Simulation summary

Calculations on AlRhRuTa (space group I-4m2) with DFT (PBEsol) (remark: without LO-TO splitting) yield a highest zone-center phonon of 307 cm-1.